According to PET-OMat-S (machine-learned potential), Se substituting for Ru in B20 RuGe (space group P213) (1 in 16) has an energy of substitution of 2.20 eV.
At the PBEsol level, a S substitutional on Ge in pyrite-type GeN$_{2}$ (1/8 substitution) shows an energy of substitution of 4.02 eV.
According to vdW-DF-cx, a Pb substitutional on In (site 2 of 4) in RhIn$_{5}$ (space group Pmma, orthorhombic) (1/20 substitution) (remark: doubtful: it includes the strain energy of another functional's geometry) has an energy of substitution of 0.15 eV.
According to HSE06, a Si substitutional on As in Tl$_{2}$BiAsTe$_{4}$ (space group P2/m, monoclinic) (1/4 substitution) has an energy of substitution of 0.64 eV.
At the r2SCAN level, an O substitutional on N in Ti$_{3}$GaN$_{2}$ (space group P6$_{3}$/mmc, hexagonal) (1/16 substitution) shows an energy of substitution of -1.37 eV.
At the HSE06 level, a Na substitutional on Cu in chalcopyrite CuGaSe$_{2}$ (1/8 substitution) (remark: doubtful: it includes the strain energy of another functional's geometry) shows an energy of substitution of -0.83 eV.
According to PBEsol, a P substitutional on Se (3-fold site) in LaRh$_{6}$Se$_{8}$ (space group R$\bar{3}$, rhombohedral) (1/16 substitution) has an energy of substitution of 0.04 eV.
According to N12, a Ga substitutional on In in Mg$_{2}$HfIn (space group P4/mmm, tetragonal) (1/8 substitution) has an energy of substitution of -0.31 eV.
At the SCAN+rVV10 level, a Ta substitutional on Hf (6-fold site) in Hf$_{10}$VSnSb$_{4}$ (space group C2, monoclinic) (1/20 substitution) (remark: doubtful: it includes the strain energy of another functional's geometry) shows an energy of substitution of 0.45 eV.
At the SCAN+rVV10 level, a W substitutional on Ge (site 1 of 2) in GeSe$_{2}$ (space group Fdd2, orthorhombic) (1/12 substitution) (remark: doubtful: it includes the strain energy of another functional's geometry) shows an energy of substitution of 1.45 eV.
At the LDA level, substitutional Bi on the S site (site 1 of 3) in wurtzite-stannite Cu₂ZnGeS₄ (space group Pmn2₁) (1 of 16 replaced) (remark: doubtful: it includes the strain energy of another functional's geometry) shows an energy of substitution of 2.84 eV.
According to PBEsol, a La substitutional on Ca (next to 4 Ca and 12 Pd) in BaCa$_{3}$Pd$_{8}$ (space group P3m1, trigonal) (1/9 substitution) has an energy of substitution of -0.44 eV.
At the PBEsol level, a Bi substitutional on Se in a sheet of Th$_{2}$S$_{2}$SeH$_{2}$ (1/4 substitution) shows an energy of substitution of 3.74 eV.
At the MACE-MPA-0 (machine-learned potential) level, a Ca substitutional on Rb in RbKAuSb (space group P2$_{1}$/m, monoclinic) (1/8 substitution) shows an energy of substitution of -0.03 eV.
According to TM, a Hg substitutional on B in cubic BAs (space group F$\bar{4}$3m, cubic) (1/16 substitution) (remark: doubtful: it includes the strain energy of another functional's geometry) has an energy of substitution of 3.41 eV.
At the r2SCAN level, a P substitutional on As in InAl$_{3}$AsSb$_{3}$ (space group P1, triclinic) (1/4 substitution) shows an energy of substitution of 0.01 eV.
According to PBEsol, a Ga substitutional on Hg in Li$_{2}$HgBr$_{4}$ (space group P$\bar{4}$2m, tetragonal) (1/4 substitution) has an energy of substitution of 0.02 eV.
At the SCAN+rVV10 level, a Si substitutional on Sb (site 3 of 6) in InGa$_{2}$Sb$_{3}$ (space group P3m1, trigonal) (1/18 substitution) (remark: doubtful: it includes the strain energy of another functional's geometry) shows an energy of substitution of 0.76 eV.
According to N12, Sn substituting for P in CuAl3P2Se2 (space group P-4m2) (1 in 8) (remark: doubtful: it includes the strain energy of another functional's geometry) has an energy of substitution of 2.91 eV.
At the HSE06 level, a N substitutional on O in NaO (space group P6$_{3}$/mmc, hexagonal) (1/16 substitution) (remark: doubtful: it includes the strain energy of another functional's geometry) shows an energy of substitution of 3.63 eV.
According to AM05, a Cd substitutional on Bi (site 2 of 2) in Bi$_{2}$O$_{2}$ClBr (space group P4mm, tetragonal) (1/8 substitution) (remark: doubtful: it includes the strain energy of another functional's geometry) has an energy of substitution of 2.07 eV.
At the r²SCAN+rVV10 level, a Sn substitutional on In (next to 3 As and 1 P) in In$_{4}$Ga$_{2}$PAs$_{5}$ (space group C2, monoclinic) (1/12 substitution) (remark: doubtful) shows an energy of substitution of 1.01 eV.
At the PBEsol level, a Ge substitutional on Sb (site 2 of 3) in In$_{2}$Al$_{2}$PSb$_{3}$ (space group P1, triclinic) (1/12 substitution) shows an energy of substitution of 0.66 eV.
According to PBEsol, an In substitutional on Si in monoclinic Cu$_{2}$SiS$_{3}$ (1/6 substitution) has an energy of substitution of 0.54 eV.